DFT results

PBE0@PBE gives cadmium zinc gallium oxide (CdZnGa4O8) (space group F-43m) a calculated widest gap near the Fermi level of 4.349 eV and a calculated gap between filled and empty levels of 4.349 eV.
PBE predicts that the neutral H_i defect in LaSb2As3 (space group P-6m2) (24-atom cell) has a largest shift of a host atom of 0.074 Å.
PBEsol gives a two-dimensional crystal of Zn3PbSi2Cl18 a mean electron mass of 1.89 electron masses.
PBEsol gives Se substituting for P (next to 3 Mn and 6 Ni) in MnNiP (space group P-62m) (11.1% Se) a density of states within about 0.4 eV of the Fermi level of 0.670 states/eV per atom, a spin polarisation near the Fermi level of -43.71 %, a net spin moment of the cell of 19.82 μB and a largest spin moment on one atom of 2.287 μB.
PBE predicts that the intermetallic Sn3Bi2 (0001) surface (space group P-3m1) (21.0 Å film) has a mean distance to the nearest neighbour of 3.140 Å, a distance between the film's outermost nuclei of 16.83 Å and a shortest distance between two atoms of 3.083 Å.
PBE gives the neutral Br_Na defect in NaBiF2Br2 (space group P4mm) (under +2% of biaxial strain in the (001) plane, 24-atom cell) a net spin moment of the cell of 2 μB and a largest spin moment on one atom of 0.707 μB.
r2SCAN gives Pd2GeSi (space group Pmn21) (remark: doubtful: it includes the strain energy of another functional's geometry) an energy of formation of -0.46 eV per atom.
PBE gives a two-dimensional crystal of PtAsBr (space group P3m1) (1 layer) (remark: doubtful) an ionization potential of 5.86 eV.